Computed values

1. (010) orthorhombic Mn$_{2}$Rh$_{3}$Si surface in Cmmm, 18.9 Å film: hybrid DFT (HSE06) (remark: doubtful: it includes the strain energy of another functional's geometry) E$_{surf}$ 2.0 J m⁻²